DFT results

A neutral indium-site vacancy (site 2 of 2) in In3AlN2P2 in Pmm2 (calculated in a cell of 32 atoms) was studied in BEEF-vdW, where its near-Fermi-level density of states (DOS, window half-width ≈ 0.4 eV) equals 0.324 states/eV per atom.

Within WC, a neutral strontium-site vacancy (site 2 of 2) in Sr4MoVO8 in Cmmm (calculated in a cell of 28 atoms) is found to have a near-Fermi-level density of states (DOS, window half-width ≈ 0.4 eV) of 0.319 states/eV per atom and a largest atomic spin magnetic moment of 0.802 Bohr magnetons.

Fe5Al in C2/m was studied in DFT (PBEsol), where its near-Fermi-level density of states (DOS, window half-width ≈ 0.4 eV) equals 0.979 states/eV per atom, its spin polarisation in the vicinity of the Fermi level equals -10.65 % and its largest atomic spin magnetic moment equals 2.219 Bohr magnetons.

Ir8ZnSn15 in F-43m was studied in optB88-vdW, where its near-Fermi-level density of states (DOS, window half-width ≈ 0.4 eV) equals 0.468 states/eV per atom.

Within r2SCAN meta-GGA, a neutral yttrium antisite on the gold site (next to 6 Au and 8 Y) in Y4Au5In in P4/mmm (calculated in a cell of 40 atoms) (remark: doubtful: the average over energy may be far from the value at the Fermi level itself, and can even change the other way) is found to have a near-Fermi-level density of states (DOS, window half-width ≈ 0.4 eV) of 0.606 states/eV per atom.

A neutral lanthanum-site vacancy (next to 3 P and 3 Te) in La8P3NTe4 in R-3m (calculated in a cell of 32 atoms) was studied in r2SCAN+SOC, where its near-Fermi-level density of states (DOS, window half-width ≈ 0.4 eV) equals 0.347 states/eV per atom.

A neutral Ag vacancy (5-fold site) in Ca2Ag3AlSn4 in P-4m2 (30-atom cell) was studied in optB88-vdW, where its near-Fermi-level density of states (DOS, window half-width ≈ 0.4 eV) equals 0.284 states/eV per atom.

Within DFT (PBEsol), a neutral Sn interstitial in Zr5AlSn3 in P63/mcm (36-atom cell) is found to have a near-Fermi-level density of states (DOS, window half-width ≈ 0.4 eV) of 0.590 states/eV per atom.

Ba3Ta2TiO9 in P-3m1 was studied in r2SCAN meta-GGA, where its near-Fermi-level density of states (DOS, window half-width ≈ 0.4 eV) equals 0.246 states/eV per atom.

Within DFT (PBEsol), a lead-for-magnesium substitution in MgYAu2 in P63/mmc (1-in-8 replacement) is found to have a near-Fermi-level density of states (DOS, window half-width ≈ 0.4 eV) of 0.521 states/eV per atom.

Within HSE06 hybrid DFT, a neutral Mo vacancy (site 3 of 3) in NbMo11Al4 in I-42m (32-atom cell) is found to have a near-Fermi-level density of states (DOS, window half-width ≈ 0.4 eV) of 0.399 states/eV per atom.

Ta8Nb2C7S in Cm (pair in the close arrangement) was studied in r2SCAN+SOC, where its near-Fermi-level density of states (DOS, window half-width ≈ 0.4 eV) equals 0.334 states/eV per atom.

Pt2NiCuAl6 in P3m1 was studied in HSE06 hybrid DFT, where its near-Fermi-level density of states (DOS, window half-width ≈ 0.4 eV) equals 0.170 states/eV per atom.

Mn2V3O8 in C2/m was studied in r2SCAN meta-GGA, where its near-Fermi-level density of states (DOS, window half-width ≈ 0.4 eV) equals 0.296 states/eV per atom, its spin polarisation in the vicinity of the Fermi level equals 98.24 % and its largest atomic spin magnetic moment equals 4.235 Bohr magnetons.

Within vdW-DF2, Pd2Au3In3 in P31m is found to have a near-Fermi-level density of states (DOS, window half-width ≈ 0.4 eV) of 0.379 states/eV per atom.

A vanadium-for-titanium substitution in Y2TiInN in P4/mmm (with 16.7% vanadium) was studied in DFT-LDA, where its near-Fermi-level density of states (DOS, window half-width ≈ 0.4 eV) equals 0.745 states/eV per atom, its spin polarisation in the vicinity of the Fermi level equals 5.26 %, its total spin moment m_s of the cell equals 6.192 Bohr magnetons and its largest atomic spin magnetic moment equals 1.817 Bohr magnetons.

Within r2SCAN meta-GGA, pentaniobium trisilicide in Fmmm is found to have a near-Fermi-level density of states (DOS, window half-width ≈ 0.4 eV) of 0.392 states/eV per atom.

Within r2SCAN+D3(BJ)+SOC, BaMgZn2Al2 in P-3m1 is found to have a near-Fermi-level density of states (DOS, window half-width ≈ 0.4 eV) of 0.429 states/eV per atom.

Within rev-vdW-DF2, NbMoSe4 in Cm is found to have a near-Fermi-level density of states (DOS, window half-width ≈ 0.4 eV) of 0.420 states/eV per atom.

Within optPBE-vdW, a niobium-for-tantalum substitution in TaWGe in P31m (1-in-9 replacement) is found to have a near-Fermi-level density of states (DOS, window half-width ≈ 0.4 eV) of 0.430 states/eV per atom.

Within BEEF-vdW, a cadmium-for-copper substitution (next to 6 Hf and 3 Zn) in HfCuZn in P31m (1-in-9 replacement) is found to have a near-Fermi-level density of states (DOS, window half-width ≈ 0.4 eV) of 0.630 states/eV per atom.

Within DFT (PBEsol), ScTi2Ir9 in P4/mmm is found to have a near-Fermi-level density of states (DOS, window half-width ≈ 0.4 eV) of 0.828 states/eV per atom, a G_VRH of 164.1 GPa, a Young's modulus (Voigt–Reuss–Hill average) of 417.6 GPa, an elastic stiffness coefficient c11 of 441.5 GPa, an elastic stiffness coefficient c12 of 238.8 GPa and an elastic stiffness coefficient c13 of 237.9 GPa.

Within DFT (PBEsol), a neutral yttrium-site vacancy (next to 2 Bi, 6 Mg and 6 Y) in Mg5Y6Bi in Immm (calculated in a cell of 24 atoms) is found to have a near-Fermi-level density of states (DOS, window half-width ≈ 0.4 eV) of 0.912 states/eV per atom.

Within WC, a neutral sodium-site vacancy in Na2RuF6 in P-31m (calculated in a cell of 27 atoms) is found to have a near-Fermi-level density of states (DOS, window half-width ≈ 0.4 eV) of 0.451 states/eV per atom, a spin polarisation in the vicinity of the Fermi level of -99.86 %, a total spin moment m_s of the cell of 7 Bohr magnetons and a largest atomic spin magnetic moment of 1.635 Bohr magnetons.